Simulation summary

rutile germania (P4_2/mnm), Sr_Ge defect
functional: DD-RSH-CAM
remark: a charge may not be stable
zero phonon line (electron capture at charge -1): 3.11 eV
relaxation energy (electron capture at charge -1): 1.61 eV
mean phonon energy (electron capture at charge -1): 66 meV
lower bound on the Huang Rhys factor (electron capture at charge -1): 24.5
classical barrier to nonradiative capture (electron capture at charge -1): 0.35 eV
emission peak if radiative (electron capture at charge -1): 1.50 eV

Cl on O's site in amorphous In-Ga-Zn oxide (In:Ga:Zn = 5:1:3)
functional: DD-PBE0
remark: a learned potential made the glass; not checked against measurements; the sites that gave a value needn't be typical; some of the neutral vacancies are shallow in r2SCAN, and may ionise in a larger cell
standard deviation over sites of the Fermi level, counted upwards from the conduction band minimum, at which the ion takes two electrons and parts into a neutral O vacancy and a distant ion (charge +1): 0.39 eV

borophosphosilicate glass (Si28B6P4O75, B:P:Si = 3:2:14), reaction B-O + H2S → B-SH + H-O of one molecule with one B-O bond, lowest found in a search over such bonds
functional: r²SCAN+rVV10
remark: this method missed its lab check on reaction energies; the glass is a bond-switching model
reaction energy (from the free gas and the empty glass, negative if favourable): -0.11 eV

reaction Rh(EtCp)(cod)* → Rh(cyclo[C(CHCH3)CHCHCHCH])(cod)* + H* on Rh(211) precovered with 7.3 CO per nm², 1.78 nm² cell, cod: 1,5-cyclooctadiene
functional: rev-vdW-DF2
remark: the barrier may be too high, as the path starts above the reactants' lowest state
C-H distance in the transition state (breaking bond): 1.46 Å
magnitude of the transition state's imaginary frequency (rigid slab): 515 cm-1
net Bader charge on the adsorbate in the transition state: 0.48 e
zero-point correction to the forward barrier: -0.22 eV

cubic diamond (carbon), (Sn_C + Al_C) complex, charge 0, spin 1/2, about Cs symmetry, nucleus: C with 3 C at 1.47 to 1.53 Å and 1 Al at 1.81 Å, 2.21 Å from the atom with the most spin
functional: PBEsol on HSE06 geometries
isotropic ¹³C hyperfine coupling a: 90.8 MHz
axial ¹³C hyperfine coupling b (A∥ = a + 2b): 38.1 MHz
net spin on the atom (in its Voronoi cell): 0.303 electrons

gas-phase Ti(CH3)Cl3···Al(C2H5)3 adduct formed prior to ligand exchange to Ti(C2H5)Cl3 and Al(C2H5)2(CH3), singlet
functional: ωB97X-D3(BJ)
Ti-C distance (bond that the reaction breaks): 2.00 Å
Ti-C Mayer bond order (bond that the reaction breaks): 1.22
Al-C distance (bond that the reaction breaks): 1.97 Å
Al-C Mayer bond order (bond that the reaction breaks): 1.02
Ti-C distance (bond that the reaction forms): 3.77 Å
Ti-C Mayer bond order (bond that the reaction forms): 0.00

β-Ga2O3 (C2/m), Rh on Ga's site, charge +1, spin 1/2, on the Ga site with 6 O at a mean 2.00 Å, about Cs symmetry, nucleus: Ga with 6 O at 1.92 to 2.13 Å, 3.12 Å from the atom with the most spin, mean of 2 alike
functional: DFT-HSE06
remark: the isotropic part lacks core polarization
principal ⁶⁹Ga hyperfine value (smallest in size): 10.8 MHz
principal ⁶⁹Ga hyperfine value (middle in size): 11.1 MHz
principal ⁶⁹Ga hyperfine value (largest in size): 14.2 MHz

MgO (Fm-3m), Ti on Mg's site next to a vacancy of Mg, in its lowest form at each charge
functional: DFT-HSE06
remark: not checked against measurements
lowest principal value of the elastic dipole (positive if it expands the crystal) (charge 0): -0.5 eV
middle principal value of the elastic dipole (positive if it expands the crystal) (charge 0): 1.1 eV
highest principal value of the elastic dipole (positive if it expands the crystal) (charge 0): 2.3 eV

amorphous In-Ga-Zn-O (In:Ga:Zn = 1:3:2), Zn atom (bonded to 5 O; 2.84 Å from the defect) at interstitial H (charge -1; as a hydroxyl; nearest metals Ga at 2.4 Å, Zn at 2.5 Å, In at 2.6 Å, Zn at 2.8 Å and Zn at 2.8 Å)
functional: HSE06 on r²SCAN geometries
remark: such values missed their lab check; a learned potential made the glass; metals trap two of the electrons, and in HSE06 such forms are almost never as stable as charge +1
quadrupole coupling C_Q of ⁶⁷Zn: -21.3 MHz

amorphous In-Ga mixed oxide with a molar In-to-Ga ratio of 1:2, O atom (of a hydroxyl; neighbours Ga at 1.97 Å (which has 5 O), Ga at 1.99 Å (6 O); H at 0.970 Å; 0.97 Å from the defect) at interstitial H (charge +1; as a hydroxyl; nearest metals Ga at 2.5 Å, Ga at 2.5 Å, Ga at 2.7 Å, Ga at 3.3 Å and Ga at 3.5 Å), 1 eV broadening, energy scale calibrated to ZnO's measured peak
functional: r²SCAN with a full core hole
remark: such values missed their lab check; a learned potential made the glass
onset of the O K-edge absorption (where the cross-section reaches 0.25 Mb): 534.18 eV
centroid of the O K-edge absorption (over 528 to 548 eV): 539.62 eV
peak energy of the O K-edge absorption (1st of 2 peaks): 536.2 eV
peak energy of the O K-edge absorption (2nd of 2 peaks): 541.0 eV

bare α-Al2O3(1-102), ordered monolayer of the sulfonic acid C10H5F17O3S (R-SO3H → RSO3* + H*, R = 1H,1H,2H,2H-perfluorodecyl, H* on a surface anion), 2.74 molecules per nm², 2 per cell
functional: optB88-vdW on rev-vdW-DF2 geometries
remark: this kind of calculation missed its lab check; such changes were mostly too negative
change in work function on coating (the step in the vacuum level, with no band bending): 0.19 eV

reaction Ru(PhEt)* → Ru(cyclo[C(CH2CH2)CHCHCHCHCH])* + H* on Ru(10-15) precovered with 13.3 O per nm², 1.35 nm² cell, PhEt: ethylbenzene
functional: RPBE//rev-vdW-DF2
remark: this method puts whole depositions too far uphill; the layer rearranges into a higher form than its reference, and a lower one may exist; the search may have missed a lower arrangement of the layer
reaction energy (each species adsorbed separately): 1.48 eV

InGaZnO4 (P2/m), Al on Ga's site next to a vacancy of Zn, with its cations ordered, net spin 1 μB at charge +1 and 0 μB at charge 0
functional: DFT-HSE06
remark: one charge is never the lowest (negative U); such energies were too low in their lab check
vertical emission energy if radiative (electron capture at charge +1): 0.15 eV
vertical photoionization energy (electron release from charge 0): 2.99 eV
vertical photoionization energy (hole release from charge +1): 2.87 eV

diamond cubic Si (Fd-3m), Pt on Si's site next to Zn on Si's site, charge -1, spin 1/2, about Cs symmetry, nucleus: Pt with 3 Si at 2.32 to 2.34 Å and 1 Zn at 2.54 Å, part of the defect and with the most spin
functional: DFT-HSE06
remark: transition-metal guests' couplings missed their lab check; sensitive to the k-mesh; much of the isotropic part may be the PAW potential's error; rough, as it's sensitive to the k-mesh; the orbital term is left out, and may be large
isotropic ¹⁹⁵Pt hyperfine coupling a: -335 MHz

SiO2(101) (α-cristobalite, 4.9 single silanols/nm²), reaction O-B(NMe2)2* + H2O → O-B(NMe2)(OH)* + HNMe2 (co-reactant's ligand exchange; following O-H* + B(NMe2)3 → O-B(NMe2)2* + HNMe2; the grafted B is bonded to one O of the surface), 1.63 nm² cell
functional: HSE06-D3(BJ)//r²SCAN+rVV10
theoretical gap of the thin slab with its surface states (before the step): 5.40 eV
highest occupied level of the slab (before the step, relative to vacuum): -6.25 eV
lowest unoccupied level of the slab (before the step, relative to vacuum): -0.85 eV
theoretical gap of the thin slab with its surface states (at the transition state): 5.63 eV
theoretical gap of the thin slab with its surface states (after the step, with any gaseous product gone): 5.73 eV
highest occupied level of the slab (after the step, with any gaseous product gone, relative to vacuum): -6.66 eV

amorphous In-Ga-Zn-O (In:Ga:Zn = 4:1:1), O atom (bonded to 3 In; 3.22 Å from the defect) at an O vacancy (charge 0; the missing O was bonded to 4 In; nearest metals In at 2.0 Å, In at 2.1 Å, In at 2.5 Å, In at 2.7 Å and Ga at 3.4 Å)
functional: HSE06 on r²SCAN geometries
remark: such values missed their lab check; a learned potential made the glass
quadrupole coupling C_Q of ¹⁷O: 5.83 MHz

amorphous In-Ga-Zn oxide (In:Ga:Zn = 2:3:1), O atom (bonded to 3 Ga; to 2 Ga and 1 Zn without the defect; 3.19 Å from the defect) at an O vacancy holding two H (charge +2; as one H on metal and a hydroxyl; the missing O was bonded to 1 In and 2 Ga; nearest metals Ga at 1.9 Å, In at 1.9 Å, Ga at 3.1 Å, Ga at 3.2 Å and Ga at 3.6 Å)
functional: DFT-r2SCAN
remark: not checked against measurements; a learned potential made the glass; includes a lasting rearrangement of the glass; without the cell's charged background, about 0.2 eV higher per unit of positive charge; with the core hole its sign may differ
initial-state O 1s binding-energy shift (relative to its element's mean in the defect-free film): -0.14 eV
initial-state O 1s binding-energy shift (relative to the same atom without the defect): 0.42 eV

near-interfacial oxygen vacancy in the SiO2/Si(111) system, 2.2 Å into the amorphous SiO2 from interface 2, at a site bonded to 2 Si
functional: TASK
remark: one site in one model; one charge is only metastable; the carrier is trapped on other atoms nearby; its rebonding leaves an atom further out short of a bond; the same calculation in HSE06 missed its lab check
transition level above valence band of Si (+2/+1): -0.14 eV
transition level above valence band of Si (+1/0): -1.17 eV

La2O3(0001) (hexagonal phase, clean surface), I atom (bonded to 3 La of the surface) of reacted SiH2I2 (split into H2ISi (on La and O) and I (on La)), coverage 0.83 per nm²
functional: PBEsol ΔSCF on r²SCAN+rVV10 geometries
remark: its lab check passed, but had no case like this; other products may be lower; a little less sure, as it converged slowly
core-level I 3d5/2 binding energy (from the vacuum level of the adsorbate-free surface, calibrated to one measured line): 623.52 eV

H-terminated Si0.5Ge0.5(100)-(2×1) with one H per dimer atom, etch step (*Ge)(*Si)GeH2 + H(g) → (*Ge)GeH3 + *Si• (H• breaking the Ge-Si back bond, from the Ge side; once the site has reacted with 1 H2), at a site with one Ge that starts bonded to H at 1.53, H at 1.54, Si at 2.39 and Ge at 2.43 Å, whose 2.39 Å bond breaks, 1.22 nm² cell
functional: r²SCAN+rVV10
remark: one random arrangement of the alloy
change in the cell's outward dipole (with the products adsorbed, from the surface before the step): -0.02 e Å

clean Pt(111), ordered monolayer of the sulfonic acid C8H18O3S (R-SO3H → RSO3* + ½ H2, R = octyl), 3.75 molecules per nm², 1 per cell
functional: optB88-vdW on rev-vdW-DF2 geometries
remark: not checked against measurements
reaction energy per molecule (from the uncoated surface and the gas, negative if favourable): -1.41 eV

HfZrO4 (Pc), F on O's site next to La on Zr's site, polar orthorhombic phase, Hf and Zr in alternate (001) planes, charge +1, spin 1/2, on the O site with 2 Hf and 1 Zr at a mean 2.11 Å, about C1 symmetry, nucleus: O with 1 O at 2.07 Å, 1 Hf at 2.09 Å, 1 Zr at 2.12 Å and 1 La at 2.32 Å, with the most spin
functional: DFT-HSE06
remark: a lower, rearranged state exists
net p spin on the atom (in its PAW sphere): 0.455 electrons

O vacancy near the a-SiO2/monolayer-MoS2 interface, 5.1 Å into the amorphous SiO2 from interface 1, at a site bonded to 2 Si
functional: TASK
remark: one site in one model; not converged with the cell's size; the same calculation in HSE06 missed its lab check
effective correlation energy U (charge +1): -1.50 eV

amorphous In-Ga-Zn-O (In:Ga:Zn = 1:4:1), In atom (with a share of the trapped electrons; neighbours O at 2.15, 2.18, 2.22 and 2.24 Å; nearest metal Zn at 2.84 Å; 1.71 Å from the defect) at an O vacancy (charge 0; the missing O was bonded to 1 In, 1 Ga and 2 Zn; nearest metals Zn at 1.7 Å, In at 1.7 Å, Zn at 1.8 Å, Ga at 2.4 Å and Ga at 3.6 Å)
functional: r²SCAN ΔSCF
remark: not checked against measurements; a learned potential made the glass
core-level In 3d binding-energy shift (relative to its element's mean in the defect-free film): -0.17 eV